First-principles data

VPd in P4/nmm, (001) surface, 11.9 Å film by HISS -> calculated band-gap energy 0.00 eV
Ba3MgAg2 in P4/mmm, neutral Ag antisite on the Mg site, 24-atom cell by r2SCAN meta-GGA -> density of electronic states g(E) within roughly 0.4 eV on either side of the Fermi level 0.865 states/eV per atom
Ti2NiP in P21/m, (100) surface, 9.1 Å film by N12 -> density of electronic states g(E) within roughly 0.2 eV on either side of the Fermi level 1.188 states/eV per atom
YPt2Cu in P4/mmm, Ag atom occupying a Pt lattice site, 1 in 16 by r2SCAN meta-GGA (remark: doubtful) -> substitution energy 1.84 eV
Zr4PtCu in P4/mmm, (1 1 0) surface plane, 9.3 Å film by r2SCAN meta-GGA -> E_surf 1.80 J m-2
TiIn in Pmma by mTASK (remark: doubtful) -> avg. Fermi velocity v_F 2.924 10⁵ m/s
Ru2CuCo2 in Cm by GAM -> net spin moment 0.82 μB/atom
LaHfRh2 in P4/mmm by r2SCAN meta-GGA -> density of electronic states g(E) within roughly 0.2 eV on either side of the Fermi level 0.755 states/eV per atom, avg. Fermi velocity v_F 3.431 10⁵ m/s
wurtzite zinc monoxide in P63mc, Rh atom occupying a Zn lattice site, 1 in 18 by DSH -> calculated largest gap near E_F 2.503 eV, calculated energy of the lowest unoccupied state relative to the highest occupied state 2.503 eV, net spin magnetization integrated over the cell 3 Bohr magnetons, highest spin moment of any atom 2.348 Bohr magnetons [measured: undoped ZnO (adamantine, P63mc): band gap = 3.3 eV (300 K)]
In2AlSb3 in Imm2, (0 1 0) surface plane, 13.6 Å film by DFT (PBEsol) -> ionization potential 4.62 eV
In2ZrF6 in C2/m, (010) surface, 7.7 Å film by HSE06 hybrid DFT -> ionization potential 7.27 eV
Pb5Sn2Se7 in C2/m, N atom occupying a Se lattice site (site 4 of 4), 1 in 14 by PET-MAD-S 1.6 (machine-learned potential) -> substitution energy 3.16 eV